First-principles data

SbS$_2$ in C2/m, #12 (spin-paired calculation) was studied in r²SCAN+rVV10, where its computed band gap E$_g$ equals 0.17 eV.
Ti2IrO6 in P21/c was studied in r²SCAN+U, where its computed band gap E$_g$ equals 0.00 eV.
Within HSE06, Y$_2$Zr$_2$O$_7$ in P1, #1 is found to have a computed band gap E$_g$ of 5.47 eV.
ScC$_3$Bi$_4$ in P3, #143 was studied in r²SCAN+rVV10, where its computed band gap E$_g$ equals 0.00 eV.